{"formula": "cubic BaTiO3", "sg": "Pm-3m", "case": "-3% uniaxial strain along [111]", "xc": "GW (G0W0 from PBE)", "calculated minimum direct band gap [eV]": 2.976, "experiment": "unstrained BaTiO3 (Pm-3m): band gap = 3.41 eV (thermal gap from high-temperature equilibrium conductivity (above 600 C), conductivity minimum vs PO2)"}